compound & case & functional & remark & Pd 3d5/2 core-level binding energy relative to E$_F$ (calibrated against one experimental peak) [eV] & XPS chemical shift of Pd 3d5/2 from the substrate component [eV] \\
\hline
clean Pd(111) & surface Pd atom (bonded to 9 Pd, and to Br of the adsorbate; level with the adsorbate-free surface's top heavy atom; one of 3 alike) beside reacted HBr (split into Br (on Pd) and H (on Pd)), adsorbate coverage of 0.95 per nm² & PBEsol ΔSCF on r2SCAN+rVV10 geometries & other products may be lower & 335.05 & -0.04 \\